Calculated properties

| Compound | Symmetry | Method | Result |
|---|---|---|---|
| Fe5Co6Si | Immm | phonons alone in PBEsol, with the spins held in order, at 300 K | phonon-limited electrical resistivity at 300 K 5.56 μΩ cm; phonon-limited electron mean free path at 300 K 28.2 nm |
| Cu2AlBS4 | I-4 | ensemble Monte Carlo (on r²SCAN's valleys corrected by HSE06) | drop in electron drift velocity from its peak to its value at twice the peak field 20 %; peak drift velocity vp of electrons 1.31 10⁷ cm/s; electric field to reach 90% of the maximum electron drift velocity 51 kV/cm; Monte Carlo electron mobility along the field 500 cm²/(V s); field strength at which the electron drift velocity vd peaks 79 kV/cm; ensemble-averaged electron energy at a field strength of 100 kV/cm 0.187 eV |
| Mg3ZnSe4 | Pmn21 | HSE | computed minimum direct band gap 3.34 eV |
| Er5Ge3C | P63/mcm | r²SCAN | Ep,mid/Ep,max of the three principal plasma energies 0.39; α_sol (flat surface) 53 %; visible light transmittance of a film 10 nm thick 30 %; −ε1/ε2 at 633 nm 0.00; 633 nm reflectivity 40 %; polarization contrast in reflectance at 633 nm 5 points |
| Ag4Bi2O5 | Pnna | r²SCAN | phonon thermal conductivity κph in the direction where it is highest, from the Boltzmann equation with r2SCAN at 300 K 1.15 W/mK |
| double perovskite Gd2ZnTiO6 | - | r²SCAN+U | density 7.46 g cm⁻³; energy above the lowest-energy combination of other phases 15 meV atom⁻¹ |
| AgAsO2 | C2 | r²SCAN | net spin moment 0.0 Bohr magnetons per atom |
| antiperovskite Sc3InN | Pm-3m | anisotropic Eliashberg theory in r²SCAN | anisotropic Migdal–Eliashberg critical temperature Tc (r²SCAN, SOC-corrected where applicable) 0.0 K |